Calculated properties

compound; system; theory; remark; result
rhodium (100) surface, bare before adsorption, with 7.0 × 10¹⁴ F atoms/cm² adsorbed; reaction 1/2 F2(g) → F(surface), 1.15 nm^2 surface supercell; rev-vdW-DF2//r2SCAN+rVV10; r2SCAN+rVV10 missed its lab check; "mean ΔE_rxn from zero up to this coverage -2.80 eV; coverage-averaged reaction energy, 3.5 nm⁻² → this coverage -2.77 eV"
GaN(0001) (initially 0.75 ML NH2 + 0.25 ML NH3 filling the Ga top sites) with 2.9 Cl atoms per nm² in place of NH2; reaction NH2(surface) + 1/2 Cl2(g) → Cl(surface) + 1/2 N2(g) + H2(g), 1.05 nm^2 surface supercell; rev-vdW-DF2//r2SCAN+rVV10; "not checked against measurements; the polar slab has an unscreened field"; mean ΔE_rxn from zero up to this coverage -1.13 eV